Simulation summary

According to r2SCAN meta-GGA, Ag3Ga3Sn (P6_3/mmc, hexagonal) has an electric field gradient Vzz at Ag of 1.69 ×10²¹ V/m², an EFG asymmetry (Ag) of 0.75, an electric field gradient Vzz at Ga of -4.15 ×10²¹ V/m², an EFG asymmetry (Ga) of 0.50, a magnitude of the Ga quadrupole coupling constant of 17.1 MHz and a highest-frequency Ga NQR line of 8.92 MHz. At the r2SCAN meta-GGA level, K2TlF3 (C2/m, monoclinic) shows an electric field gradient Vzz at Tl of -0.38 ×10²¹ V/m² and an EFG asymmetry (Tl) of 0.40. At the r2SCAN meta-GGA level, YMnGa (Pnma, orthorhombic) shows an electric field gradient Vzz at Ga of -2.70 ×10²¹ V/m², an EFG asymmetry (Ga) of 0.79, a magnitude of the Ga quadrupole coupling constant of 11.2 MHz and a highest-frequency Ga NQR line of 6.14 MHz. At the r2SCAN meta-GGA level, La2Co2Al2C (C2/m) shows an electric field gradient Vzz at La of 2.88 ×10²¹ V/m², an EFG asymmetry (La) of 0.71, a magnitude of the La quadrupole coupling constant of 14.4 MHz, a highest-frequency La NQR line of 2.92 MHz, an electric field gradient Vzz at Co of -3.78 ×10²¹ V/m² and an EFG asymmetry (Co) of 0.63. At the r2SCAN meta-GGA level, Na2LiAs (P6_3/mmc, hexagonal) shows an electric field gradient Vzz at Na of -0.39 ×10²¹ V/m², an EFG asymmetry (Na) of 0.00, a magnitude of the Na quadrupole coupling constant of 0.988 MHz, a highest-frequency Na NQR line of 0.494 MHz, an electric field gradient Vzz at Li of 0.28 ×10²¹ V/m² and an EFG asymmetry (Li) of 0.00. According to r2SCAN+rVV10, K3In2I5 (C2/m, monoclinic) has an electric field gradient Vzz at In of 0.36 ×10²¹ V/m², an EFG asymmetry (In) of 0.14, a magnitude of the In quadrupole coupling constant of 6.74 MHz and a highest-frequency In NQR line of 1.12 MHz. According to r2SCAN+U, CaMn3Ga4O12 (Im-3, cubic) has an electric field gradient Vzz at Ca of 0.00 ×10²¹ V/m², an electric field gradient Vzz at Mn of 11.0 ×10²¹ V/m², an EFG asymmetry (Mn) of 0.30, a magnitude of the Mn quadrupole coupling constant of 87.8 MHz, a highest-frequency Mn NQR line of 25.9 MHz and an electric field gradient Vzz at Ga of 0.29 ×10²¹ V/m². According to r2SCAN meta-GGA, Zr3Pd3In2Al (Amm2, orthorhombic) has an electric field gradient Vzz at In of -5.98 ×10²¹ V/m², an EFG asymmetry (In) of 0.96, a magnitude of the In quadrupole coupling constant of 112 MHz, a highest-frequency In NQR line of 17.2 MHz, an electric field gradient Vzz at Al of 0.54 ×10²¹ V/m² and an EFG asymmetry (Al) of 0.64. According to r2SCAN+rVV10, Cs2Hg2SnI4 (I4/mmm) has an electric field gradient Vzz at I of 24.7 ×10²¹ V/m², an EFG asymmetry (I) of 0.09, a magnitude of the I quadrupole coupling constant of 410 MHz and a highest-frequency I NQR line of 123 MHz. According to r2SCAN+U, LaUPu2O8 (Pmmm, orthorhombic) has an electric field gradient Vzz at La of 1.54 ×10²¹ V/m², an EFG asymmetry (La) of 0.68, a magnitude of the La quadrupole coupling constant of 7.69 MHz and a highest-frequency La NQR line of 1.57 MHz. According to r2SCAN meta-GGA, Hf5Sn3Se (P6_3/mcm, hexagonal) has an electric field gradient Vzz at Sn of 11.0 ×10²¹ V/m², an EFG asymmetry (Sn) of 0.29, an electric field gradient Vzz at Se of -8.77 ×10²¹ V/m² and an EFG asymmetry (Se) of 0.00. At the r2SCAN meta-GGA level, AgAuZn3 (Pnma, orthorhombic) shows an electric field gradient Vzz at Ag of -2.39 ×10²¹ V/m² and an EFG asymmetry (Ag) of 0.91. According to r2SCAN+rVV10, Cs2CeBi2S6 (C2/m, monoclinic) has an electric field gradient Vzz at Cs of -12.3 ×10²¹ V/m², an EFG asymmetry (Cs) of 0.13, a magnitude of the Cs quadrupole coupling constant of 1.02 MHz, a highest-frequency Cs NQR line of 0.219 MHz, an electric field gradient Vzz at Ce of 6.76 ×10²¹ V/m² and an EFG asymmetry (Ce) of 0.11. According to r2SCAN meta-GGA, Hf3Ir2Zn (Cmmm, orthorhombic) has an electric field gradient Vzz at Zn of -2.20 ×10²¹ V/m², an EFG asymmetry (Zn) of 0.14, a magnitude of the Zn quadrupole coupling constant of 6.48 MHz and a highest-frequency Zn NQR line of 1.94 MHz. According to r2SCAN meta-GGA, Y2RhPd (Pmc2_1, orthorhombic) has an electric field gradient Vzz at Rh of -1.52 ×10²¹ V/m², an EFG asymmetry (Rh) of 0.81, an electric field gradient Vzz at Pd of 5.52 ×10²¹ V/m², an EFG asymmetry (Pd) of 0.56, a magnitude of the Pd quadrupole coupling constant of 88.2 MHz and a highest-frequency Pd NQR line of 25.1 MHz. According to r2SCAN meta-GGA, delafossite AgAlO2 (R-3m, rhombohedral) has an electric field gradient Vzz at O of 3.90 ×10²¹ V/m², an EFG asymmetry (O) of 0.00, a magnitude of the O quadrupole coupling constant of 2.41 MHz and a highest-frequency O NQR line of 0.724 MHz.